DFT (PBEsol) gives Al2Ga4Ca3 [C2/m] an atomic volume of 21 Å³/atom. r2SCAN meta-GGA gives Hg3STe2 [Imm2] an atomic volume of 32 Å³/atom. DFT (PBEsol) predicts that In4As3PS4 [Cm] has an atomic volume of 21 Å³/atom. PET-OMat-S (machine-learned potential) predicts that ThCr2Si2-type Co2NdP2 has an atomic volume of 15 Å³/atom. DFT (PBEsol) gives InPt2U2 [P42/mnm] an atomic volume of 20 Å³/atom. DFT (PBEsol) predicts that NbSiBi [P4/nmm] has an atomic volume of 19 Å³/atom. rigid-ion Morse (force field) predicts that ZrSr3Ba3O8 [C2/m] has an atomic volume of 19 Å³/atom. r2SCAN+rVV10 predicts that CrI3 [R-3] has an atomic volume of 34 Å³/atom. DFT (PBEsol) predicts that Ti9Al3CN2 [P-3m1] has an atomic volume of 14 Å³/atom. DFT (PBEsol) predicts that Ag4Hf [I4/mmm] (remark: doubtful: it relaxed to a cell whose proportions differ from the given one's by over 8%) has an atomic volume of 18 Å³/atom. rev-vdW-DF2 predicts that Zr2HfSe3S3 [Cm] has an atomic volume of 24 Å³/atom. r2SCAN meta-GGA gives RhCoW2 [P1] an atomic volume of 14 Å³/atom.